At the GGA-PBEsol level, diffusion of the pair of substitutional As and a vacancy on Si sites along the (110) twin boundary in MnP-type NiSi (remark: not checked against measurements) shows a segregation energy relative to the same defect in bulk NiSi (negative = favourable) of -0.79 eV.